At the r²SCAN level, a (11-1)-oriented TiSn<sub>9</sub>O<sub>20</sub> surface (space group C2/m, No. 12) (terminated by 5 O over 5 Sn, from the bulk band edges) shows an E<sub>vac</sub> − E<sub>VBM</sub> of 8.4 eV.
According to r²SCAN, the (010) surface of MgNb2O4 (space group Pbcm) (ending in half a plane of Mg over 2 O, from the bulk band edges) has an E<sub>vac</sub> − E<sub>VBM</sub> of 2.9 eV.
According to r²SCAN, the (010) surface of BaZn(CN2)2 (space group Pbca) (ending in ZnN2 over C, from the bulk band edges) has an E<sub>vac</sub> − E<sub>VBM</sub> of 5.7 eV.
At the r²SCAN level, the (001) face of orthorhombic LiTiO(PO<sub>4</sub>) (terminated by half a layer of O over Ti, O, P, O, Li<sub>2</sub>O<sub>2</sub>, O, P, O, Ti and 4 O, from the bulk band edges) shows an E<sub>vac</sub> − E<sub>VBM</sub> of 6.9 eV.
According to HSE06, a (2-1-15)-oriented InGeS<sub>3</sub> surface (space group P-31m, No. 162) (terminated by Ge<sub>0.5</sub>S<sub>1.5</sub> (out of InGeS<sub>3</sub>) over InGe<sub>0.5</sub>S<sub>1.5</sub> (out of InGeS<sub>3</sub>) and InGeS<sub>3</sub>, from the bulk band edges) has an E<sub>vac</sub> − E<sub>VBM</sub> of 6.6 eV.
According to r2SCAN+rVV10, the (011) surface of HgC4N3H5Cl2 (space group P21/m) (ending in half a plane of Hg over H, from the bulk band edges) has an E<sub>vac</sub> − E<sub>VBM</sub> of 6.4 eV.
At the HSE06 level, a (001)-oriented CaNbO<sub>4</sub> surface (space group P-1, No. 2) (terminated by 2 O over Ca, from the bulk band edges) shows an E<sub>vac</sub> − E<sub>VBM</sub> of 9.0 eV.
According to HSE06, a (11-1)-oriented Ag<sub>2</sub>InGaTe<sub>2</sub>Se<sub>2</sub> surface (space group C2, No. 5) (terminated by Te over Ga, from the bulk band edges) has an E<sub>vac</sub> − E<sub>VBM</sub> of 5.8 eV.
According to r²SCAN, a (20-1)-oriented Y<sub>4</sub>Al<sub>2</sub>O<sub>9</sub> surface (space group P2<sub>1</sub>/c, No. 14) (terminated by half a layer of AlO<sub>2</sub> over half a layer of Y<sub>4</sub>O<sub>5</sub>, half a layer of AlO<sub>2</sub> and AlO<sub>2</sub>, from the bulk band edges) has an E<sub>vac</sub> − E<sub>VBM</sub> of 6.2 eV.
According to HSE06, the (102) surface of chalcopyrite Ga2AsP (space group I-42d) (ending in Ga2AsP over Ga2AsP, from the bulk band edges) has an E<sub>vac</sub> − E<sub>VBM</sub> of 5.5 eV.
At the r²SCAN level, a (11-1)-oriented Tl<sub>4</sub>Si<sub>5</sub>O<sub>12</sub> surface (space group C2/c, No. 15) (terminated by O over O and 2 O, from the bulk band edges) shows an E<sub>vac</sub> − E<sub>VBM</sub> of 5.8 eV.
According to r2SCAN+rVV10, the (100) surface of Ag2SnSe2S (space group Cmc21) (ending in Se over Ag, from the bulk band edges) has an E<sub>vac</sub> − E<sub>VBM</sub> of 5.5 eV.